Calculations on an Al atom (bonded to 3 C, and to O of the surface) of intact adsorbed AlEt3 on Si(100)-(2×1) with every dimer capped by one OH and one H, the OH groups aligned on one side of the row (coverage 0.85 per nm²) with r2SCAN+rVV10 yield a minimum bond distance r_min(Al–C) of 1.98 Å, a longest Al–C bond of 2.00 Å, a r(Al_ads–O_surf) of 1.95 Å and a perpendicular height above the outermost heavy atom of the adsorbate-free substrate of 1.5 Å. Calculations on an Al atom (in C2H6Al; bonded to 2 C, and to 2 O of the surface) of reacted AlHMe2 (split into C2H6Al (on O) and H (on Si)) on SiO2 (amorphous, 4.1 surface OH per nm²) (coverage 0.69 per nm²) with r2SCAN+rVV10 (remark: one small patch, and a learned potential made the glass; the surface is metastable, as it has a lower form; other products may be lower) yield a minimum bond distance r_min(Al–C) of 1.95 Å, a longest Al–C bond of 1.96 Å, a shortest Al–O bond length to the surface of 1.77 Å, a d_max(Al–O_surf) of 2.09 Å and a perpendicular height above the outermost heavy atom of the adsorbate-free substrate of -0.5 Å. Calculations on an Al atom (bonded to 3 C) of gaseous triisobutylaluminium (Al(iBu)3) (isolated molecule) with r2SCAN+rVV10 yield a minimum bond distance r_min(Al–C) of 1.96 Å and a longest Al–C bond of 1.97 Å. With r2SCAN+rVV10, we obtain for an Al atom (in C2H6Al; bonded to 2 C, and to Ge of the surface) of reacted AlMe3 (split into C2H6Al (on Ge) and CH3 (on Ge)) on clean Ge(100)-p(2×2) surface with asymmetric dimers (coverage 0.78 per nm²) (remark: other products may be lower) a minimum bond distance r_min(Al–C) of 1.95 Å, a longest Al–C bond of 1.96 Å, a r(Al_ads–Ge_surf) of 2.44 Å and a perpendicular height above the outermost heavy atom of the adsorbate-free substrate of 1.3 Å.